r2SCAN+rVV10 + harmonic transition-state theory on rescaled rev-vdW-DF2 geometries and vibrations predicts that near-surface H migration away from the bulk at stepped Rh(211) (H overlayer of 9.9 nm⁻² (7/cell), least-bound adatom moving from its lowest-energy site at 2.15–4.3 Å depth to its lowest-energy site at ≤ 2.15 Å, the rest remaining on the surface, no tunnelling correction) (remark: not checked against measurements; the slab may have a lower magnetic state) has a log10 k (k in s⁻¹) at 200 °C of 8.1, a log10 k (k in s⁻¹) at 300 °C of 8.9 and a log10 k (k in s⁻¹) at 400 °C of 9.5.
RPBE + harmonic transition-state theory on rescaled rev-vdW-DF2 geometries and vibrations gives inward diffusion of H at the Ni/Si-terminated NiSi(010) surface (axes b < a < c, the most weakly bound atom of an adsorbed layer of 10.4 H atoms/nm² (6 per cell), with the others left on the surface, from its most stable site on the surface to that up to 2.15 Å deep, no tunneling) (remark: not checked against measurements) a log10 k (k in s⁻¹) at 200 °C of 1.4, a log10 k (k in s⁻¹) at 300 °C of 3.4 and a log10 k (k in s⁻¹) at 400 °C of 4.8.